Computed values

Compound	System	Theory	Remark	ΔE_ads (negative for stable adsorption) [eV]	Formation energy (gas-phase references: CH4, NH3, H2) [eV]
HMe-amd adsorbed on Si-terminated CoSi2(111)	HMe-amd: N,N'-dimethylacetamidine	RPBE//rev-vdW-DF2	the same calculation in rev-vdW-DF2 missed its lab check	-0.54	4.79